Computed values

With DFT (r2SCAN), we obtain for Cu5Zn in C2/m an unscreened free-electron (Drude) plasma energy of 9.03 eV, an unscreened plasma energy (minimum over polarisation directions) of 8.75 eV, a −Re(ε)/Im(ε) at a wavelength of 633 nm of 3.5, a solar absorptance αs (opaque) of 16 %, a visible transmittance T_vis at a film thickness of 10 nm of 47 % and a mean ε2 over 800–2500 nm (interband only, no Drude term) of 4.1.